DFT results

We ran r2SCAN meta-GGA on Sc6Al2C (space group #225) and found that its interband imaginary permittivity ε″ at 3 eV is 11 and its interband imaginary permittivity ε″ at 5 eV is 7.7.
We ran r2SCAN meta-GGA on Sc4CO3 (space group #221) and found that its intraband plasma frequency is 5.03 eV, its root mean square (RMS) electron velocity on the Fermi surface is 6.13 ×10⁵ m/s and its ρλ is 12.3 ×10⁻¹⁶ Ω m².
We ran r2SCAN meta-GGA on Fr2TlF3 (space group #63) and found that its mh* along c is 0.56 mₑ, its mh* (∥ b) is 0.66 mₑ and its m*h,a is 4.4 mₑ.
We ran r2SCAN meta-GGA on UIr2Ge2 (space group #129) and found that its absorptive part ε2 of the interband dielectric function averaged from 800 to 2500 nm is 37.
We ran r2SCAN meta-GGA on YRuSb (space group #62) and found that its ΔHf is -0.82 eV/atom.
When Sr2Pd2Sb (space group #15) is calculated with r²SCAN+rVV10, the bulk modulus K is 64 GPa.
When Rb2BiPuS4 (space group #10) is calculated with r²SCAN+rVV10, the mean Bader effective charge QB of Rb is 0.80 e, the mean Bader effective charge QB of Bi is 1.37 e, the mean Bader effective charge QB of Pu is 1.83 e and the mean Bader effective charge QB of S is -1.20 e.
We ran r2SCAN meta-GGA on CoRhZnGa (space group #216) and found that its G is 80.0 GPa, its Young's modulus E is 208 GPa, its Poisson's coefficient ν is 0.30, its ρ is 9.66 g/cc, its B is 171 GPa and its elastic anisotropy (universal index) is 0.77.
When MnGa2Cl8 (space group #7) is calculated with r²SCAN+U+rVV10, the Mn 3d PDOS per atom integrated over occupied states is 5.2, the occupied Mn 3d band center relative to the valence band maximum is -2.66 eV, the Ga 4s PDOS per atom integrated over occupied states is 0.9, the occupied Ga 4s band center relative to the valence band maximum is -8.10 eV, the Ga 4p PDOS per atom integrated over occupied states is 1.5 and the Cl 3p PDOS per atom integrated over occupied states is 5.4.
When Er2Ni2Pb (space group Cmmm) is calculated with r2SCAN meta-GGA, the elastic tensor component C11 is 105 GPa, the elastic tensor component C12 is 71.2 GPa, the elastic tensor component C13 is 83.4 GPa, the elastic tensor component C22 is 143 GPa, the elastic tensor component C23 is 51.4 GPa and the elastic tensor component C33 is 112 GPa.
When FeSi2 (space group #12) is calculated with r2SCAN meta-GGA, the Re εr at 633 nm wavelength is 26 and the imaginary permittivity ε″ at 633 nm is 11.
When RuSeS (space group #43) is calculated with r2SCAN meta-GGA, the Ru 4d PDOS per atom integrated over occupied states is 7.1, the occupied Ru 4d band center relative to the valence band maximum is -2.16 eV, the Se 4p PDOS per atom integrated over occupied states is 4.1, the occupied Se 4p band center relative to the valence band maximum is -4.30 eV, the S 3p PDOS per atom integrated over occupied states is 4.2 and the occupied S 3p band center relative to the valence band maximum is -4.41 eV.